Simulation summary

B2GP-PLYP-D3(BJ)//ωB97X-D3(BJ) run on e + InCl2(NC4H8) → NC4H8 + InCl2+ + 2e (dissociative ionization, gas phase), ligand: pyrrolidino (remark: not checked against measurements) finished: thermodynamic threshold energy at 0 K = 10.51 eV
PBE0-D3(BJ)//ωB97X-D3(BJ) run on gaseous Fe(CO)4(OH2), name: aquatetracarbonyliron (remark: not checked against measurements) finished: vertical detachment energy of the anion (weakly bound fragments) = 3.16 eV
transition-state theory on RPBE//r²SCAN+rVV10 run on (0001) surface of β-Si3N4 terminated by NH2 (6.0 nm⁻²) and NH (6.0 nm⁻²), etch step (*N)2(*NH)Si(SH) + HF(g) → (*N)2(*NH)SiF + H2S(g) (HF replacing SH), 1.50 nm² supercell (remark: r2SCAN+rVV10 missed its lab check on barriers) finished: log10(r/s⁻¹) for barrier crossing per vacant site from the gas at 1 Torr and 25 °C = -27.1, log10(r/s⁻¹) for barrier crossing per vacant site from the gas at 1 Torr and 250 °C = -14.4, log10(r/s⁻¹) for barrier crossing per vacant site from the gas at 1 Torr and 600 °C = -7.6, log base 10 of the per-second reaction rate constant of the adsorbed species at 25 °C = -20.8, log base 10 of the per-second reaction rate constant of the adsorbed species at 250 °C = -6.7
DD-PBE0 run on Cl on O's site in amorphous In-Ga-Zn oxide (In:Ga:Zn = 3:1:1), at an O site originally bonded to Zn at 1.96 Å, Zn at 2.06 Å, In at 2.08 Å, Zn at 2.14 Å (remark: a learned potential made the glass; not checked against measurements; one site in one model; the ion has left its site, so it's more like an interstitial near a neutral vacancy) finished: (-1/+1) defect level below the bottom of the conduction band = -0.57 eV
hybrid DFT (HSE06) run on N2 molecule at an interstitial site in amorphous InGaZnO with an In:Ga:Zn ratio of 3:1:2, relative to gas-phase N2 with the Fermi level at the bottom of the conduction band, in the configuration beside a void that for defect charge 0 is molecular N2, one nitrogen atom bonded to no metal and the other to indium at 2.47 Å (remark: a learned potential made the glass; not checked against measurements; without dispersion; one site in one model) finished: E_form, charge state 0 = 2.40 eV
HSE06 on r²SCAN+rVV10 geometries run on vacuum-separated ZrO2 (001) slab containing 6 cation layers and constructed from the monoclinic structure (space group P21/c), surface peroxide formed by adding 2 O to each face of the 27 Å² cell (remark: not checked against measurements; the k-mesh can miss a band edge) finished: E_ea relative to the bulk conduction-band edge (mean of both sides) = 4.42 eV
r²SCAN+rVV10 run on clean molybdenum (110) surface, reaction MoO2Cl2 → MoO2Cl* + Cl* at a full inhibitor layer of butyl(dimethylamino)dimethylsilane (bound by SiMe2(nBu)(NMe2) → SiC8H20N* + ½ H2; 2.0 per nm²), less one molecule per cell,, 1.54 nm² surface unit cell (remark: not checked against measurements) finished: E(adsorbed products) − E(separated reactants) = -5.55 eV
rev-vdW-DF2 run on CoF* on Si-terminated CoSi2(111) (remark: this method missed its lab check; some starts fell apart, so it may be short-lived) finished: formation energy E_f with respect to solid cobalt and gaseous HF and H2 = -0.44 eV
r²SCAN+rVV10//rev-vdW-DF2 run on *CHNH → *CH + *NH on the Si-terminated (10-12) facet of NbSi2 (remark: the same calculation in rev-vdW-DF2 missed its lab check) finished: barrier height from the adsorbed reactant to the transition state = 0.65 eV
LAK on r²SCAN geometries run on non-crystalline Ga-Zn oxide of metal composition Ga:Zn = 2:1, O atom (bonded to 2 Ga and 1 Zn; 3.21 Å from the defect) at an O vacancy (charge 0; the missing O was bonded to 3 Ga; nearest metals Ga at 1.4 Å, Ga at 1.6 Å, Ga at 2.3 Å, Ga at 3.4 Å and Zn at 3.4 Å) (remark: such values missed their lab check; a learned potential made the glass) finished: oxygen-17 quadrupolar coupling C_Q = 5.29 MHz
PBEsol on HSE06 geometries run on diamond cubic Si (Fd-3m), Sb on Si's site next to Zn on Si's site, charge 0, spin 1/2, about Cs symmetry, nucleus: Si with 4 Si at 2.35 to 2.36 Å, 3.79 Å from the atom with the most spin, mean of 2 alike, the lower in isotropic coupling's size of 2 such (remark: probably depends on the cell's size; the isotropic part lacks core polarization) finished: isotropic ²⁹Si hyperfine parameter A_iso = -3.99 MHz, anisotropic ²⁹Si hyperfine constant b (A∥ = a + 2b) = -1.99 MHz
r²SCAN+rVV10 run on a-SiO2 surface with OH coverage of 4.1 nm⁻², etch step (*O)SiF3 + PF5(g) → *OPF4 + SiF4(g) (PF5 breaking the last Si-O back bond; once the site has reacted with 2 HF), Si center with bond distances of 1.56, 1.57 and 1.57 Å to F and 1.60 Å to O before reaction, 1.60 Å bond cleaved, 1.45 nm² simulation cell (remark: one patch of a glass that a learned potential made; one site of one small amorphous model; the surface is metastable, as it has a lower form) finished: Si-F distance at the transition state (a bond that the reaction forms) = 1.69 Å, O-P distance at the transition state (a bond that the reaction forms) = 1.72 Å, scissile F–P bond length in the transition structure = 2.00 Å, scissile Si–O bond length in the transition structure = 1.97 Å
ωB97M-V//ωB97X-D3(BJ) run on the gas-phase ion-pair formation e⁻ + CBrI3 → CI3⁺ + Br⁻ + e⁻ (remark: not checked against measurements) finished: thermodynamic threshold energy at 0 K = 6.44 eV
B2GP-PLYP-D3(BJ)//ωB97X-D3(BJ) run on gas-phase dissociative ionization e⁻ + Ta(NtBu)(NEt2)2 → Ta(NtBu)(NEt2) + NEt2⁺ (rearranged) + 2 e⁻ (remark: not checked against measurements) finished: thermodynamic threshold energy at 0 K = 9.06 eV
PBEsol ΔSCF on r²SCAN geometries run on corundum (aluminum(III) oxide), phosphorus incorporated on the aluminum sublattice, charge +2, atom: Al with 6 O at 1.81 to 2.03 Å, 2.7 Å from the defect (remark: such values missed their lab check, which had only other elements) finished: ΔE_B(Al 2p) relative to the perfect crystal = 0.97 eV
PBEsol on r²SCAN+rVV10 geometries run on H substituting for O at the 180° domain wall on (010) in ferroelectric orthorhombic (Pca2_1) HfO2, opposite tetragonal-mode signs in the two domains, no polar-layer offset (locally Pbca), q = +1, defect at nonpolar parent coordinates (0.25, 0.25, 0.25), 4-coordinate O site, 53 Å² of DW per defect, DW motion with O crossing the cation plane (remark: not checked against measurements; uncorrected for its images' field, which can attract the wall) finished: domain-wall step barrier through the defect, easier direction = 0.967 eV, activation energy of the single wall step that crosses the defect, taken in the harder direction = 0.989 eV, overall activation energy for the domain wall to cross the defect, easier direction = 1.009 eV, overall barrier to wall passage through the defect, higher-barrier direction = 1.009 eV
DFT (r2SCAN) run on a-InGaZnO (In:Ga:Zn = 5:1:3), Ga atom (bonded to 4 O; 2.54 Å from the defect) at interstitial H (charge +1; as a hydroxyl; nearest metals Zn at 2.2 Å, Ga at 2.5 Å, In at 2.7 Å, In at 2.7 Å and In at 2.7 Å) (remark: not checked against measurements; a learned potential made the glass; the structure isn't a minimum in HSE06; without the cell's charged background, about 0.2 eV higher per unit of positive charge; with the core hole its sign may differ) finished: initial-state ΔBE(Ga 1s) vs. the Ga mean in the defect-free film = 0.17 eV, Ga 1s binding energy shift without final-state effects, relative to the same atom in the absence of the defect = 0.08 eV
ωB97M(2)//PBE0-D3(BJ) run on gas-phase reaction SiI4 + HF → SiFI3 + HI finished: reaction enthalpy at 298 K = -52.0 kJ/mol
r²SCAN+rVV10//rev-vdW-DF2 run on CHCHCCCHC* dissociation into CHCHC* and CCHC* on Ir(211) (remark: the same calculation in rev-vdW-DF2 missed its lab check) finished: barrier height from the adsorbed reactant to the transition state = 1.38 eV
CCSD(T)//PBE0-D3(BJ) run on gas-phase reaction ZrCp2Cl2 + H2O → ZrCp2Cl(OH) + HCl (remark: not checked against measurements; the saddle lies below the separated products; the barrier from the reactants' complex may be much higher) finished: single-step enthalpy of the transition state relative to separated reactants at 298 K = 29.5 kJ/mol
PBEsol on HSE06 geometries run on hexagonal lanthanum sesquioxide, native oxygen interstitial, charge +1, spin 1/2, about Ci symmetry, nucleus: La with 7 O at 2.36 to 2.73 Å, 4.73 Å from the atom with the most spin, mean of 2 alike (remark: this charge is never the stable one) finished: spin density integrated over the atom's Voronoi cell = 0.001 electrons
optB88-vdW//rev-vdW-DF2 run on CHOH* → COH* + H* on the Si-terminated C54-TiSi2(111) surface (remark: the same calculation in rev-vdW-DF2 missed its lab check) finished: barrier height from the adsorbed reactant to the transition state = 0.76 eV
PBE0-D4//rev-vdW-DF2 run on solid-phase Co(SiF3)(CO)4, molecular crystal, space group Cmce, 4 formula units per primitive cell (remark: the same calculation in rev-vdW-DF2 missed its lab check on differences between like compounds; melting and decomposition are ignored; this method overstates metal-organics' vapor pressures, on average over tenfold) finished: common logarithm of the equilibrium vapor pressure in Pa at -75 °C = -2.4, common logarithm of the equilibrium vapor pressure in Pa at -25 °C = 1.2, common logarithm of the equilibrium vapor pressure in Pa at 25 °C = 3.5, sublimation temperature at 1 Torr vapor pressure = 267 K
rev-vdW-DF2 run on reaction Ni(acac)2* → Ni(acac)* + acac* on Al/Ni-terminated NiAl(110) precovered with 12.2 Al per nm², 1.64 nm² cell, acac: acetylacetonate (remark: this method missed its lab check on clean surfaces' barriers; an adsorbed state may be short-lived; the barrier may be far too high, as the path may not begin at the reactant's lowest pose; the saddle has no imaginary mode on a rigid slab; the saddle is mainly another motion than the bond's breaking) finished: barrier height from the adsorbed reactant to the transition state = 0.47 eV
ωB97M-V//ωB97X-D3(BJ) run on the gas-phase dissociation WO(OMe)2⁺ → WO(OMe) + OCH3⁺ (rearranged) (remark: not checked against measurements) finished: reaction energy for dissociation at 0 K = 4.76 eV
binary-encounter-Bethe (BEB) theory on Hartree-Fock orbitals with an ωB97M-V threshold run on gaseous SiHF3, name: trifluorosilane (remark: not checked against measurements) finished: total electron ionization cross section at 15 eV = 0.0347 Å², total electron ionization cross section at 20 eV = 0.415 Å², total electron ionization cross section at 30 eV = 2.07 Å², total electron ionization cross section at 50 eV = 3.96 Å², total electron ionization cross section at 70 eV = 4.79 Å², total electron ionization cross section at 100 eV = 5.18 Å²
r²SCAN+rVV10//rev-vdW-DF2 run on N(CH3)2-covered Al/Sc-terminated Al3Sc(111), 1.16 nm² surface supercell (remark: not checked against measurements) finished: E_f/adsorbate (mean) at 0.9 per nm², gas references CH4, NH3 and H2 = 1.32 eV, E_f/adsorbate (mean) at 1.7 per nm², gas references CH4, NH3 and H2 = 1.30 eV, E_f/adsorbate (mean) at 2.6 per nm², gas references CH4, NH3 and H2 = 1.32 eV, E_f/adsorbate (mean) at 3.4 per nm², gas references CH4, NH3 and H2 = 1.32 eV, E_f/adsorbate (mean) at 4.3 per nm², gas references CH4, NH3 and H2 = 1.47 eV, E_f/adsorbate (mean) at 5.2 per nm², gas references CH4, NH3 and H2 = 1.55 eV
r²SCAN-D4//ωB97X-D3(BJ) run on gaseous Sn(iPr)⁻, triplet, anion of: isopropyltin (remark: the singlet is spin-contaminated, so the true gap is probably about twice this) finished: S–T gap E_singlet − E_triplet (without ZPVE) = 0.19 eV
r²SCAN+rVV10 run on F-terminated β-Ga2O3(010) (11.6 F/nm²), ligand transfer F* + TiCl4 → Cl* + TiFCl3, which hands Cl to a top Ga atom (originally bonded to 3 F and 2 O), surface unit cell of 1.37 nm² (remark: the saddle may be that of another motion; the surface is metastable, as it has a lower form) finished: ΔZPE of activation from the adsorbed state = 0.01 eV, difference in zero-point vibrational energy between the transition state and the separated reactants = 0.04 eV
DD-PBE0 on HSE06 geometries run on AlN (aluminium nitride), aluminum–nitrogen divacancy, charge -1, spin 1/2, about Cs symmetry, nucleus: N with 4 Al at 1.85 to 1.91 Å, 1.85 Å from the atom with the most spin, mean of 2 alike, the lower in isotropic coupling's size of 2 such finished: isotropic ¹⁴N hfcc = 5.24 MHz, ¹⁴N dipolar HFCC A_dip (A∥ = A_iso + 2A_dip) = 1.35 MHz, e²Qq/h (¹⁴N) = 0.50 MHz, spin density integrated over the atom's Voronoi cell = 0.025 electrons
PBE0-D3(BJ)//ωB97X-D3(BJ) run on electron-impact cracking of GaH2(NH3) gas to GaH(NH3)⁺ + H + 2e⁻ (remark: not checked against measurements) finished: thermodynamic threshold energy at 0 K = 8.87 eV
hybrid DFT (HSE06) run on InGaZnO4 (P2/m), Co on Ga's site, Ga and Zn ordered in rows, charge 0, spin 2, about Cs symmetry, nucleus: Co with 5 O at 1.87 to 2.16 Å, part of the defect and with the most spin finished: spin density integrated over the atom's Voronoi cell = 3.174 electrons, net p-electron spin within the atom's projector augmented-wave sphere = 0.043 electrons, d-projected spin magnetization within the atom's PAW sphere = 3.092 electrons